First-principles data

rev-vdW-DF2 gives MoO<sub>2</sub>(C<sub>2</sub>H<sub>5</sub>)I adsorbed on the Mo(110) surface an adsorbate net charge from Bader charge analysis of -2.18 e, a ΔΦ (after minus before adsorption) at one adsorbate per 1.12 nm² of -0.89 eV and a highest harmonic vibrational frequency of the adsorbate of 3043 1/cm.

HSE predicts that a Pt<sub>i</sub> center in alpha-N<sub>4</sub>Si<sub>3</sub> (P31c) (remark: a lower state may be missing; a charge may not be stable; a further charge may be stable; the carriers may be the host's own; this method missed its lab check) has a lowest stable charge state q of -4 e.

r2SCAN+rVV10 gives the reaction tBuCOOH → C5H9O2* + H* (by C-H scission; tBuCOOH = pivalic acid) on bare Ru(0001) slab (1.01 nm² cell) (remark: not checked against measurements) a reaction energy to the adsorbed products, relative to the separated reactants of -1.12 eV.

PBE0-D3(BJ)//ωB97X-D3(BJ) gives the gas-phase dissociative ionization e⁻ + Ta(NtBu)(NH2)3 → Ta(NH2)3 + NtBu⁺ (rearranged) + 2 e⁻ (remark: not checked against measurements) a minimum energy thermochemically required for the reaction at 0 K of 12.03 eV.

transition-state theory on ωB97M-V//r2SCAN+rVV10 predicts that isopropanol adsorbed on methylated amorphous SiO2 (a model of SiOCH), with 2.8 Si-CH3 and 1.4 OH per nm² (1.45 nm² cell) (remark: not checked against measurements; one patch of a glass that a learned potential made; the slab may have a lower form) has a molecular desorption activation energy from the local Arrhenius slope at 250 °C of 0.74 eV, a common logarithm of k<sub>des</sub> in s⁻¹ for the molecularly adsorbed species leaving intact at 150 °C of 8.1, a common logarithm of k<sub>des</sub> in s⁻¹ for the molecularly adsorbed species leaving intact at 250 °C of 9.9, a common logarithm of k<sub>des</sub> in s⁻¹ for the molecularly adsorbed species leaving intact at 350 °C of 11.0 and a common logarithm of k<sub>des</sub> in s⁻¹ for the molecularly adsorbed species leaving intact at 450 °C of 11.8.

harmonic transition-state theory on RPBE//rev-vdW-DF2 gives SiCl<sub>3</sub>F* dissociation to SiCl<sub>3</sub>* + F* on Si-terminated RhSi(011), a MnP-type structure indexed with b < a < c (remark: further bonds break past the saddle; the reactant is unbound in this method, so this means little) a log10(k<sub>f</sub>/s⁻¹) at 200 °C of -1.2, a log10(k<sub>f</sub>/s⁻¹) at 300 °C of 1.2 and a log10(k<sub>f</sub>/s⁻¹) at 400 °C of 2.8.

LC-ωPBE-D3(BJ)/SMD//B3LYP-D4 gives aqueous-phase rupture of the Ge–O linkage in Ge(OH)<sub>3</sub>-OSiH<sub>3</sub>, a cluster mimicking the oxide on SiGe, by HF in the presence of H<sub>3</sub>O⁺ (3 further explicit waters, etchant at 1 mol/L, its parts already together, associative path) (remark: this method missed its lab check) a Gibbs free energy of activation ΔG‡ at 25 °C for the greatest climb from the reactants or any previously reached minimum of 46.0 kJ/mol and a per-bond log10 TST rate (rate in s⁻¹) for 1 M preassociated etchant at T = 25 °C of 4.7.

r2SCAN+rVV10 gives zinc- and hafnium-codoped wurtzite AlN, with 8.33% and 8.33% of cation sites occupied, respectively ((0001) film at -3% biaxial strain, one quasi-random Al40Zn4Hf4N48 cell, single domain) (remark: not checked against measurements) an elastic constant C<sub>11</sub> of 408 GPa, an elastic constant C<sub>12</sub> of 183 GPa, an elastic constant C<sub>13</sub> of 125 GPa, an elastic constant C<sub>33</sub> of 402 GPa and an elastic constant C<sub>44</sub> of 90 GPa.

PBEsol + non-self-consistent spin-orbit coupling on rescaled r2SCAN geometries predicts that Ag (Fm-3m) (remark: not checked against measurements) has a bulk ballistic conductance per unit area along [001] at room temperature of 0.870 ×10¹⁵ S/m².

r2SCAN+rVV10//rev-vdW-DF2 gives the reaction CHCCHCHC* → CCHCHC* + CH* on Mo/Si-terminated tetragonal MoSi2(110) (remark: not checked against measurements) a ΔE<sub>rxn</sub> (species adsorbed separately) of -0.91 eV.

harmonic transition-state theory on rev-vdW-DF2 gives the reaction NH<sub>3</sub>* + I* → NH<sub>2</sub>* + HI* on Al-terminated θ-CuAl<sub>2</sub>(001) (remark: this method missed its lab check on barriers; the barrier may be too low, as DFT didn't follow the whole path) a log10 of the site-normalized backward rate constant in s⁻¹ at unit coverages, 300 °C of 8.1.

r2SCAN+rVV10 with HSE06 band edges predicts that Ta on Ge's site in alpha-GeTe (R3m) (with the pure elements as reservoirs) (remark: not checked against measurements) has a defect formation energy at mid-gap of 1.11 eV and a most stable charge state with the Fermi level at midgap of 1 e.